Computed values

## amorphous Si₃N₄ with 4.3×10¹⁴ cm⁻² NH₂ and 4.3×10¹⁴ cm⁻² NH, reaction [C2H3O2]* + MoO2Br2 → Br* + [C2H3O2]MoO2Br at a full inhibitor layer of acetic acid (bound by AcOH + NH2* → C2H3O2* + NH3; 4.3 per nm²), less one molecule per cell,, at a gas pressure of 10 Pa, in a 1.16 nm² simulation cell
transition-state theory on r2SCAN+rVV10 results
remark: not checked against measurements; from a constrained structure, not a true saddle; its edge-sharing tetrahedra may be unusually reactive; one patch of a glass that a learned potential made; the slab has a lower form; with estimated vibrations
log10(net TOF / s⁻¹) at 250 °C, without competing reactions: -8.8
log10(net TOF / s⁻¹) at 400 °C, without competing reactions: -7.0
log10(net TOF / s⁻¹) at 550 °C, without competing reactions: -5.9

## gaseous GeF3(NH2)⁻, doublet, anion of: aminotrifluorogermane
ωB97X-D3(BJ) results
highest Hirshfeld spin population among the fluorine atoms: 0.13
Hirshfeld spin population on the NH2 ligand: 0.06

## ZrO₂:Ta,N (P21/c monoclinic) with 3.12% cation-site Ta and 1.56% anion-site N, fully relaxed Zr₃₁TaO₆₃N supercell, one special quasi-random structure
r2SCAN+rVV10 results
remark: not checked against measurements
smallest of the three pseudocubic lattice parameters: 5.125 angstrom
median of the three pseudocubic lattice parameters: 5.222 angstrom
longest edge of the pseudocubic cell: 5.294 angstrom

## Al₂Au (Fm3̄m, no. 225), 0.2 atomic percent excess aluminum
RPBE + transition-state theory with r2SCAN vibrations results
remark: the same calculation in r2SCAN missed its lab check on diffusion in compounds; a lower path may exist
diffusion activation energy Q of Al for net transport, not tracer diffusion, at 300 °C: 1.95 eV
lg D of Al at 100 °C, mass-transport diffusivity rather than tracer diffusivity, D in cm² s⁻¹: -28.6
lg D of Al at 300 °C, mass-transport diffusivity rather than tracer diffusivity, D in cm² s⁻¹: -19.5
lg D of Al at 400 °C, mass-transport diffusivity rather than tracer diffusivity, D in cm² s⁻¹: -16.9

## gaseous Co(allyl)(CO), name: (allyl)(carbonyl)cobalt
B2GP-PLYP-D3(BJ)//ωB97X-D3(BJ) results
remark: not checked against measurements; spin-contaminated; not a one-electron transition, so may not be a spectrum's first strong band
vertical electron detachment energy of the anion: 1.29 eV

## amorphous In-Ga-Zn oxide (In:Ga:Zn = 1:3:6), Ga atom (neighbours O at 1.82, 1.83, 1.90 and 1.91 Å; nearest metal Zn at 2.70 Å; 5.14 Å from the defect) at an O vacancy (charge +1; the missing O was bonded to 1 In and 2 Zn; nearest metals In at 2.0 Å, Zn at 2.5 Å, Zn at 2.9 Å, Zn at 2.9 Å and Zn at 3.0 Å)
HSE06 on r2SCAN geometries results
remark: a learned potential made the glass; it may ionize in a larger cell; this form is never the stable one in HSE06
s-projected atomic spin population (PAW sphere): 0.002 electrons
np↑ − np↓ within the atomic PAW sphere: 0.002 electrons
d contribution to the atomic spin moment inside the PAW sphere: 0.001 electrons

## gas-phase reaction TeMeF → TeMe + F
a collision-limit estimate on CCSD(T)//PBE0-D3(BJ) results
remark: not checked against measurements; spin-orbit coupling is treated only roughly
upper bound on log10(k∞/s⁻¹) at 200 °C: -21.5
upper bound on log10(k∞/s⁻¹) at 300 °C: -14.9
upper bound on log10(k∞/s⁻¹) at 400 °C: -10.3

## clean Si(001)-2×1, strained by −3.0% in its plane, reaction As (adatom) + Si (top layer) → As (top layer) + Si (adatom) (incorporation of an adatom), 2.22 nm² cell
HSE06-D3(BJ)//r2SCAN+rVV10 results
remark: not checked against measurements
E_incorp (negative if energetically favourable): -0.45 eV

## ZrO₂ in the tetragonal P42/nmc phase with 9.38% silicon substitution on the cation sublattice, fully relaxed Zr₂₉Si₃O₆₄ supercell, one special quasi-random structure
r2SCAN results
remark: not checked against measurements; the tetragonal cell is distorted, and is tetragonal only on average; the cell is held, and may deform if free
tr(ε∞)/3: 4.88

## sublimation 1/2 Rh2(C11H19N2)4(s) → RhC22H38N4(g) (C11H19N2 has SMILES CC(C)(C)c1cc(C(C)(C)C)[n-]n1), crystalline molecular solid, C2/c symmetry, primitive-cell Z = 2
rev-vdW-DF2 results
remark: this method missed its lab check on differences between like compounds; this functional's sublimation energies depend on the pseudopotentials
magnitude of the static lattice energy (vibrations neglected): 323.5 kJ/mol
enthalpy change on sublimation at 298 K: 318.0 kJ/mol

## non-crystalline In–Ga–Zn oxide with [In]:[Ga]:[Zn] = 4:2:3, O atom (bonded to 3 In and 1 Zn; 3.63 Å from the defect) at an O vacancy holding one H (charge -1; as H on metal; the missing O was bonded to 2 In and 2 Ga; nearest metals In at 1.5 Å, Zn at 1.7 Å, In at 2.3 Å, Ga at 2.8 Å and Ga at 3.7 Å)
r2SCAN results
remark: such values missed their lab check; a learned potential made the glass; metals trap two of the electrons, and in HSE06 such forms are almost never as stable as charge +1
electric quadrupole coupling constant C_Q of the O-17 nucleus: 2.37 MHz
η (EFG): 0.31

## Hf₀.₅Zr₀.₅O₂ in the tetragonal P42/nmc phase with 6.25% silicon substitution on the cation sublattice, in-plane lattice fixed to the polar phase's (001) plane at -1% biaxial strain, most stable orientation of this phase, one Hf₁₅Zr₁₅Si₂O₆₄ special quasirandom structure
PBEsol results
remark: the same calculation in r2SCAN+rVV10 missed its lab check; the monoclinic phase is strongly distorted; the tetragonal cell is distorted, and is tetragonal only on average
relative energy ΔE (vs. monoclinic film): 7.5 meV per formula unit

## 6-atom Ta cluster on bare θ-TaN(0001), ending in Ta, most stable cluster geometry obtained, surface reaction not included
PBEsol results
remark: the same calculation in r2SCAN+rVV10 missed its lab check; a larger cell may hold a lower, longer shape
per-atom dissociation energy of the supported cluster into isolated adatoms: 0.95 eV
E_detach (one atom to an isolated adatom): 1.24 eV
formation energy per metal atom (reference: bulk metal): 0.63 eV
average binding energy per atom of the supported cluster, free-atom reference (positive = bound): 8.30 eV
energy required to break up into separate 4- and 2-atom clusters on the surface: 1.24 eV
energy required to break up into separate 3- and 3-atom clusters on the surface: 1.28 eV

## hydrogen-terminated silicon (111) with one hydrogen atom on every surface atom, cell's unreacted Si-H bonds (4, held in place) around the step Si-H* + Hf(NEtMe)4 → Si-Hf(NEtMe)3* + HNEtMe, cell area 1.2 nm²
PBEsol Born charges results
remark: not checked against measurements; the product may have lower forms; rough, from few k-points
total IR int. of their str. modes (after step, out-of-plane E-field): 49 km/mol

## Q³ α-cristobalite SiO₂(101) surface (4.9 SiOH nm⁻²), band of the bend of OH bonded to Si (mixed with the Si-O stretch of OH bonded to Si; motion of the slab's own bonds; 4 modes per cell) at the reacting site before the step O-H* + SiMe2(NMe2)2 → O-SiMe2(NMe2)* + HNMe2, cell area 1.6 nm²
PBEsol results
remark: not checked against measurements; rough, from few k-points
IIR per cell (in-plane, x + y): 310 km/mol

## one gallium atom incorporated on the molybdenum sublattice of Mo₃Si at 1.5 Å below the silicon-terminated (110) face, off-site relaxation of Ga
r2SCAN+rVV10 on rescaled rev-vdW-DF2 geometries results
remark: the same calculation in rev-vdW-DF2 missed its lab check on pure metals
substitutional incorporation energy (Ga source: gaseous GaH₃ minus 3/2 H₂, Mo sink: crystalline Mo): -0.85 eV
E_seg (vs. equivalent site 4.1 Å deep, negative when this site is preferred): -0.81 eV

## gaseous RuCpH⁺, doublet, cation of: (cyclopentadienyl)hydridoruthenium
ωB97X-D3(BJ) results
Hirshfeld charge of the ruthenium atom: 0.65 e
total Hirshfeld charge of the cyclopentadienyl group: 0.39 e
Hirshfeld charge of the lone H atom attached to the central Ru atom: -0.05 e
integrated spin density on the Ru atom (Hirshfeld partitioning): 0.82
sum of Hirshfeld atomic spin populations over the Cp ligand: 0.11
Hirshfeld atomic spin population of the lone hydrogen atom on the central ruthenium: 0.07

## bare Mo(110) surface relative to amorphous SiO₂ with 4.1 OH nm⁻², initial uptake of (benzene)(1,3-cyclohexadiene)ruthenium with no inhibitor, p_precursor = 10 Pa
transition-state theory on r2SCAN+rVV10 (no better than guessing on published processes) results
remark: this method missed its lab check on sticking probabilities; first steps on ideal surfaces, not a film's selectivity; one patch of a glass that a learned potential made; the limits are for a further step that takes 1 s or no time; the slab has a lower form; this approach missed its lab check on selectivity; uptake on Mo(110) may be too high; uptake on SiO2 may be too low
lower limit of log10 of the uptake-rate ratio Mo(110)/SiO₂ at 150 °C: 1.6
lower limit of log10 of the uptake-rate ratio Mo(110)/SiO₂ at 250 °C: 2.3
lower limit of log10 of the uptake-rate ratio Mo(110)/SiO₂ at 350 °C: 2.8
upper end of the range of log10(rate on Mo(110) / rate on SiO₂) for uptake at 150 °C: 4.2
upper end of the range of log10(rate on Mo(110) / rate on SiO₂) for uptake at 250 °C: 7.1
upper end of the range of log10(rate on Mo(110) / rate on SiO₂) for uptake at 350 °C: 9.0

## P42/nmc-phase Hf₀.₅Zr₀.₅O₂ with 3.12% Mg cation substitution, charge-compensated by vacancies on 1.56% of O sites, plus uncompensated vacancies on another 3.12% of O sites, fully relaxed Zr₁₆Hf₁₅MgO₆₁ supercell, one special quasi-random structure
LDA results
remark: not checked against measurements; the tetragonal cell is distorted, and is tetragonal only on average; the cell is held, and may deform if free
tr(ε∞)/3: 6.05

## organosilicate glass (SiCOH) with one methyl group to three Si (modelled as Si30C10O55H30), one Xe atom
r2SCAN on r2SCAN+rVV10 geometries results
remark: not checked against measurements; the glass is a bond-switching model; in some cells the top is approximate, as no saddle converged
median percolation barrier for permeation through 5 glass cells, each measured from the free gas: 1.22 eV
overall diffusion barrier along the optimal minimum-energy path (MEP) through the glass, referenced to the lowest-energy site (5-cell median): 1.33 eV

## gaseous AlCl2(hfac), name: dichloro(hexafluoroacetylacetonato)aluminium
binary-encounter-Bethe (BEB) theory on Hartree-Fock orbitals with an ωB97M-V threshold results
remark: not checked against measurements
total electron impact ionisation cross-section at 100 eV: 21.8 Å²
total electron impact ionisation cross-section at 200 eV: 19.0 Å²
total electron impact ionisation cross-section at 500 eV: 12.1 Å²
total electron impact ionisation cross-section at 1000 eV: 7.59 Å²

## amorphous In-Ga-Zn oxide (In:Ga:Zn = 2:1:2), In atom (neighbours O at 2.08, 2.13, 2.19, 2.26, 2.28 and 2.29 Å; nearest metal Ga at 3.00 Å; 3.1 Å from the defect) at interstitial H (charge +1; as a hydroxyl; nearest metals Ga at 2.3 Å, Ga at 2.3 Å, Zn at 2.7 Å, In at 2.8 Å and Zn at 3.0 Å)
r2SCAN results
remark: such values missed their lab check, which had only other elements; a learned potential made the glass
C_Q (e²qQ/h) of ¹¹⁵In: 180 MHz
η (EFG): 0.57

## the gas-phase reaction WCl3(OH)3 → WCl3(OH)2 + OH
a collision-limit estimate on r2SCAN-D4//PBE0-D3(BJ) results
remark: not checked against measurements
upper bound on log10(k∞/s⁻¹) at 200 °C: -16.1
upper bound on log10(k∞/s⁻¹) at 300 °C: -10.1
upper bound on log10(k∞/s⁻¹) at 400 °C: -5.9

## clean β2(2×4)-reconstructed InAs(001), reaction 2 As (top layer) → As2(g) + a dimer vacancy (desorption of a group V dimer) at the two atoms of one dimer (bare As and bare As), outermost-layer dimer, 2.96 nm² slab cell
RPBE//r2SCAN+rVV10 results
remark: not checked against measurements; for the first to leave a perfect terrace
ΔE_rxn (separated products): 1.95 eV